DFT results

Q: What does r2SCAN give for a (010) slab of Zn$_{2}$Fe (Cmcm) (13.9 Å film)?
A: The total magnetic moment per atom is 0.89 μ_B/atom.

Q: What does HSE06 give for MnCuBaSe$_{3}$ (Cmcm)?
A: The total magnetic moment per atom is 0.67 μ_B/atom.

Q: What does HSE06 give for a (10$\bar{1}$1)-oriented film of Ga$_{2}$Fe$_{3}$ (about 8 Å thick, with Cu for the outermost Fe)?
A: The total magnetic moment per atom is 1.30 μ_B/atom.

Task: estimate the r2SCAN result for PtFeSr$_{4}$O$_{8}$ (Cmmm).
Answer: total magnetic moment per atom 0.30 μ_B/atom

Q: What does PBEsol give for a (010)-oriented film of NiCo$_{2}$AgF$_{8}$ (about 10 Å thick (on the ordered crystal's own axes), with Cl for the outermost F)?
A: The total magnetic moment per atom is 0.75 μ_B/atom.

Q: What does PBEsol give for a (100) slab of Zr$_{2}$Mn$_{2}$CGe$_{2}$ (I4/mmm) (3.8 Å film)?
A: The total magnetic moment per atom is 0.58 μ_B/atom.

Task: estimate the rMS-RPBEl result for the (101) surface of Fe3Co2Pd (P4/mmm) (10.4 Å film).
Answer: total magnetic moment per atom 2.16 μ_B/atom

Task: estimate the r2SCAN result for a (010) slab of AlCu$_{2}$Co (C2/m) (6.7 Å film).
Answer: total magnetic moment per atom 0.38 μ_B/atom

Task: estimate the HSE06 result for the (11-20) surface of MgLa2MnO6 (R-3) (8.2 Å film).
Answer: total magnetic moment per atom 0.30 μ_B/atom

Task: estimate the r2SCAN result for a (100) film of TiPd2Sn (about 8 Å thick ({110} on the underlying tetragonal axes), with Ni for the outermost Pd).
Answer: total magnetic moment per atom 0.29 μ_B/atom

Task: estimate the optB88-vdW result for a (10$\bar{1}$1) slab of Cu$_{2}$Co$_{3}$ (R$\bar{3}$m) (4.3 Å film).
Answer: total magnetic moment per atom 1.03 μ_B/atom

Task: estimate the MS1 result for a (100) slab of Ni$_{2}$Pt$_{3}$Co (C2/m) (12.9 Å film).
Answer: total magnetic moment per atom 0.84 μ_B/atom

Task: estimate the r2SCAN result for a (001) slab of CrHfP (Pnma) (14.9 Å film).
Answer: total magnetic moment per atom 0.23 μ_B/atom

Task: estimate the r2SCAN result for a (11$\bar{2}$0) slab of V$_{2}$CS (R$\bar{3}$m) (6.1 Å film) (remark: doubtful).
Answer: total magnetic moment per atom 0.25 μ_B/atom

Task: estimate the PBEsol result for Rh$_{2}$Co$_{3}$La (Cmmm).
Answer: total magnetic moment per atom 0.89 μ_B/atom

Task: estimate the HSEsol result for a (010) slab of TiRb$_{2}$F$_{5}$ (Immm) (15.8 Å film).
Answer: total magnetic moment per atom 0.12 μ_B/atom

Task: estimate the LDA result for a (100) slab of IrUSi$_{3}$ (I4mm) (8.2 Å film).
Answer: total magnetic moment per atom 0.41 μ_B/atom

Q: What does LDA give for CoCuCl$_{3}$I (P1)?
A: The total magnetic moment per atom is 0.66 μ_B/atom.

Task: estimate the PBEsol result for MnRh2Al3 (P4/mmm).
Answer: total magnetic moment per atom 0.28 μ_B/atom

Task: estimate the r2SCAN result for a (0001) film of Ti4Al3 (about 11 Å thick, with In for the outermost Al).
Answer: total magnetic moment per atom 0.35 μ_B/atom

Q: What does WC give for RhCo (P4/mmm)?
A: The total magnetic moment per atom is 1.04 μ_B/atom.

Q: What does PBEsol give for a (110) slab of Ni$_{2}$CoB (Cmcm) (5.2 Å film)?
A: The total magnetic moment per atom is 0.42 μ_B/atom.

Task: estimate the r²SCAN+rVV10 result for a 2D sheet of CrSeBr (chromium selenide bromide) (P3m1) (1 layer).
Answer: total magnetic moment per atom 1.00 μ_B/atom

Q: What does r2SCAN give for a (110) slab of CoMn$_{2}$Cr (P4/mmm) (6.0 Å film) (remark: doubtful)?
A: The total magnetic moment per atom is 1.27 μ_B/atom.